Computed values

With TM, we obtain for Ta3Au2 in I4/mmm a density of states within about 0.2 eV of the Fermi energy of 0.594 states/eV per atom.
Calculations on Ir$_{2}$Co$_{2}$PtAl$_{5}$ in C2/m with optB88-vdW yield a density of states within about 0.2 eV of the Fermi energy of 0.311 states/eV per atom.
With r2SCAN-L, we obtain for AgAuNiSn in P3m1 (at p = 2.5 GPa) a density of states within about 0.2 eV of the Fermi energy of 0.395 states/eV per atom and a mean magnitude of the group velocity on the Fermi surface of 6.006 10⁵ m/s.
With HSE12, we obtain for Fe$_{7}$Ir in P4/mmm a density of states within about 0.2 eV of the Fermi energy of 0.329 states/eV per atom, a spin polarisation in the vicinity of the Fermi level of -33.21 % and a largest local spin magnetic moment μ$_{spin}$ of 3.311 μ_B.
With HSE06+D3(BJ), we obtain for arsenic monosulfide in F$\bar{4}$3m a density of states within about 0.2 eV of the Fermi energy of 0.521 states/eV per atom and a mean magnitude of the group velocity on the Fermi surface of 8.364 10⁵ m/s.
Calculations on Sc$_{2}$IrZn in Fm$\bar{3}$m with PBEsol yield a density of states within about 0.2 eV of the Fermi energy of 0.551 states/eV per atom and a mean magnitude of the group velocity on the Fermi surface of 5.169 10⁵ m/s.
With PBEsol, we obtain for Mn$_{6}$Si$_{3}$Ge in R3m a density of states within about 0.2 eV of the Fermi energy of 0.947 states/eV per atom, a spin polarisation in the vicinity of the Fermi level of 63.44 % and a largest local spin magnetic moment μ$_{spin}$ of 0.994 μ_B.
With SCAN, we obtain for LaPd6Sb in P4/mmm a density of states within about 0.2 eV of the Fermi energy of 0.316 states/eV per atom.
With LDA, we obtain for Ru3Zn in Imm2 a density of states within about 0.2 eV of the Fermi energy of 0.998 states/eV per atom and a mean magnitude of the group velocity on the Fermi surface of 3.002 10⁵ m/s.
With HSE06, we obtain for Mo2As3 in C2/m (+0.8% biaxial strain in the (001) plane) a density of states within about 0.2 eV of the Fermi energy of 0.279 states/eV per atom.
With LDA, we obtain for BaPdSiGe₂ in I4mm (under biaxial strain of +0.75% in the (001) plane) a density of states within about 0.2 eV of the Fermi energy of 0.392 states/eV per atom.
Calculations on Rh$_{3}$IrAl$_{4}$ in P4/mmm (at p = 10 GPa) with r2SCAN yield a density of states within about 0.2 eV of the Fermi energy of 0.239 states/eV per atom.
With r2SCAN, we obtain for IrAl2 in Fm-3m (+1% uniaxial strain along [111]) a density of states within about 0.2 eV of the Fermi energy of 0.398 states/eV per atom, a mean magnitude of the group velocity on the Fermi surface of 8.914 10⁵ m/s, an E(ε) − E(0) of 0.705 meV atom⁻¹ and a uniaxial stress σ (positive in tension) of 1.378 GPa.
Calculations on LaInH$_{6}$ in R$\bar{3}$m (using the LaRhH$_{6}$ cell parameters) with optB86b-vdW yield a density of states within about 0.2 eV of the Fermi energy of 0.104 states/eV per atom.
Calculations on MnZn$_{2}$InN in P4/mmm (using the MnCo$_{2}$InN cell parameters) with HSE06 yield a density of states within about 0.2 eV of the Fermi energy of 0.158 states/eV per atom, a spin polarisation in the vicinity of the Fermi level of 55.17 % and a largest local spin magnetic moment μ$_{spin}$ of 3.208 μ_B.
Calculations on ZrRh$_{6}$Al in P4/mmm (-1% (001) biaxial strain) with r2SCAN yield a density of states within about 0.2 eV of the Fermi energy of 0.747 states/eV per atom, an E(ε) − E(0) of 2.800 meV atom⁻¹ and a half-trace of the in-plane stress tensor (compression negative) of -2.950 GPa.
Calculations on Mo2IrAg2Pt3 in Pmm2 (on the lattice of Mo2IrCo2Pt3) with vdW-DF-C09 yield a density of states within about 0.2 eV of the Fermi energy of 0.839 states/eV per atom.
Calculations on TiCu$_{2}$Pt in P4/mmm with r2SCAN-L yield a density of states within about 0.2 eV of the Fermi energy of 1.004 states/eV per atom, a mean magnitude of the group velocity on the Fermi surface of 2.961 10⁵ m/s, a spin polarisation in the vicinity of the Fermi level of 12.17 % and a largest local spin magnetic moment μ$_{spin}$ of 0.564 μ_B.
With LDA, we obtain for NiGe in F-43m a density of states within about 0.2 eV of the Fermi energy of 0.504 states/eV per atom, a mean magnitude of the group velocity on the Fermi surface of 8.104 10⁵ m/s and a total energy with respect to the P213 structure of 532.2 meV atom⁻¹.
Calculations on Hf$_{3}$ZnO in Cmcm (using the Hf$_{3}$NiO cell parameters) with PBEsol yield a density of states within about 0.2 eV of the Fermi energy of 0.603 states/eV per atom.
Calculations on FeAuBi$_{4}$ in P2/m with r2SCAN yield a density of states within about 0.2 eV of the Fermi energy of 0.500 states/eV per atom, a spin polarisation in the vicinity of the Fermi level of -14.28 % and a largest local spin magnetic moment μ$_{spin}$ of 2.216 μ_B.
With LDA, we obtain for hexagonal tungsten mononitride in P$\bar{6}$m2 (uniaxial strain ∥ [0001]: +4.5%, transverse dimensions constant) a density of states within about 0.2 eV of the Fermi energy of 0.538 states/eV per atom, a mean magnitude of the group velocity on the Fermi surface of 6.986 10⁵ m/s, an E(ε) − E(0) of 41.81 meV atom⁻¹ and a uniaxial stress σ (positive in tension) of 30.56 GPa.
Calculations on RuNi2Cu2 in Imm2 with SCAN+rVV10 yield a density of states within about 0.2 eV of the Fermi energy of 1.081 states/eV per atom.
Calculations on Sc$_{3}$FeGa$_{3}$Ge$_{2}$ in P$\bar{6}$2m (under biaxial strain of +2% in the (10$\bar{1}$0) plane, other dimensions fixed) with r2SCAN yield a density of states within about 0.2 eV of the Fermi energy of 0.238 states/eV per atom, an E(ε) − E(0) of 10.05 meV atom⁻¹ and a half-trace of the in-plane stress tensor (compression negative) of 4.612 GPa.